Computed values

According to HSE06 hybrid DFT, Y on La's site in hexagonal La2O3 (P-3m1) (charge -1, spin 1/2, about Cs symmetry, nucleus: La with 7 O at 2.32 to 2.75 Å, 3.87 Å from the atom with the most spin) (remark: hardly checked against measurements for such a metal; the defect's images may have set the spin's place; the orbital term is left out, and may be large; the isotropic part lacks core polarization) has a ¹³⁹La Fermi contact hyperfine coupling of 14.7 MHz and an anisotropic HF constant b of ¹³⁹La (defined by A∥ = a + 2b) of 0.36 MHz.